[DFT (PBEsol)] Sr₁₀Ge₃Si₃ in F222, no. 22, +3% biaxial strain in (100), no Poisson relaxation: average nearest-neighbour interatomic distance = 3.119 angstrom, shortest Sr–X distance (X in the first shell) = 3.254 angstrom, longest center-to-vertex distance in the Sr coordination polyhedron = 3.522 angstrom
[DFT (PBE)] cubic BaZrO3 in Pm-3m, +2% biaxial strain in the (111) plane, other dimensions held: lowest ω_opt(Γ) (< 0 if imaginary) = 56.53 cm-1, relative permittivity ε_r (electronic contribution, averaged over directions) = 4.883, zero-frequency electronic refractive index (directional average) = 2.210, double refraction (n_e − n_o) = -0.015 [measured: unstrained BaZrO3 (Pm-3m): electronic permittivity 4]